DFT results

PET-OMat-S (machine-learned potential) run on HgMgSiGeAs4 [I-4] finished: shear modulus (Hill average) = 26.96 GPa, Young's modulus (Hill average) = 69.42 GPa, elastic constant C11 = 81.82 GPa, elastic constant C12 = 41.52 GPa, elastic constant C13 = 43.18 GPa, elastic constant C33 = 71.45 GPa
MACE-MPA-0 (machine-learned potential) run on BaPt2Ni [R-3m] finished: shear modulus (Hill average) = 31.96 GPa, Young's modulus (Hill average) = 83.89 GPa, elastic constant C11 = 185.8 GPa, elastic constant C12 = 72.72 GPa, elastic constant C13 = 13.92 GPa, elastic constant C33 = 127.7 GPa